Simulation summary

[r²SCAN+rVV10//rev-vdW-DF2] V4Al23 [P63/mmc] (remark: not checked against measurements): Gibbs formation energy at 200 °C, harmonic phonons = -0.158 eV per atom, Gibbs formation energy at 300 °C, harmonic phonons = -0.154 eV per atom, Gibbs formation energy at 400 °C, harmonic phonons = -0.150 eV per atom
[optB88-vdW//rev-vdW-DF2] aluminum bromide [P2_1/c] (remark: not checked against measurements): harmonic formation free energy at 200 °C relative to solid Al and gaseous Br2 at 1 bar = -1.142 eV per atom, harmonic formation free energy at 300 °C relative to solid Al and gaseous Br2 at 1 bar = -1.088 eV per atom, harmonic formation free energy at 400 °C relative to solid Al and gaseous Br2 at 1 bar = -1.035 eV per atom
[rev-vdW-DF2] Pd5B2 [C2/c] (remark: not checked against measurements; counts from a falsely ferromagnetic state of an element): Gibbs formation energy at 200 °C, harmonic phonons = -0.282 eV per atom, Gibbs formation energy at 300 °C, harmonic phonons = -0.285 eV per atom, Gibbs formation energy at 400 °C, harmonic phonons = -0.289 eV per atom
[optB88-vdW//rev-vdW-DF2] B2 RhAl [Pm-3m] (remark: not checked against measurements): Gibbs formation energy at 200 °C, harmonic phonons = -1.053 eV per atom, Gibbs formation energy at 300 °C, harmonic phonons = -1.049 eV per atom, Gibbs formation energy at 400 °C, harmonic phonons = -1.044 eV per atom
[r²SCAN+rVV10//rev-vdW-DF2] CdCl2-type cobalt chloride (remark: not checked against measurements; open d shells are described poorly without a U): harmonic formation free energy at 200 °C relative to solid Co and gaseous Cl2 at 1 bar = -0.853 eV per atom, harmonic formation free energy at 300 °C relative to solid Co and gaseous Cl2 at 1 bar = -0.804 eV per atom, harmonic formation free energy at 400 °C relative to solid Co and gaseous Cl2 at 1 bar = -0.756 eV per atom
[rev-vdW-DF2] orthorhombic ruthenium sesquisilicide (remark: not checked against measurements): Gibbs formation energy at 200 °C, harmonic phonons = -0.580 eV per atom, Gibbs formation energy at 300 °C, harmonic phonons = -0.580 eV per atom, Gibbs formation energy at 400 °C, harmonic phonons = -0.579 eV per atom
[optB88-vdW//rev-vdW-DF2] rhombohedral scandium fluoride [R-3c] (remark: not checked against measurements; has imaginary modes): harmonic formation free energy at 200 °C relative to solid Sc and gaseous F2 at 1 bar = -3.851 eV per atom, harmonic formation free energy at 300 °C relative to solid Sc and gaseous F2 at 1 bar = -3.792 eV per atom, harmonic formation free energy at 400 °C relative to solid Sc and gaseous F2 at 1 bar = -3.735 eV per atom
[optB88-vdW//rev-vdW-DF2] CaF2-type cobalt disilicide (remark: not checked against measurements): Gibbs formation energy at 200 °C, harmonic phonons = -0.357 eV per atom, Gibbs formation energy at 300 °C, harmonic phonons = -0.356 eV per atom, Gibbs formation energy at 400 °C, harmonic phonons = -0.355 eV per atom